1. zero-bias junction of FE Hf0.5Zr0.5O2(001) (Pca2_1) with O-terminated IrO2(100) on both sides, 8 cation planes thick, ordered alloy, rutile IrO2 strained to fit the film, abrupt single-domain model, polarization counted from cubic fluorite, with 1 O removed for each outermost cation at its top interface, polarized toward the top interface: RPBE on r2SCAN+rVV10 geometries (remark: not checked against measurements; some inner layers became tetragonal or distorted; an electrode reconstructed; the reference film became distorted at an interface; includes any change in the interface's reconstruction) uncorrected reaction energy for oxygen loss from the stoichiometric interface, referred to O2 at 0 K 2.95 eV per O removed